DFT results

formula; symmetry; system; functional; E_form [eV]
La3SnSb2; Immm, orthorhombic; point defect O_i (q = 0), 30-atom supercell, elemental reference states; PBEsol; -3.29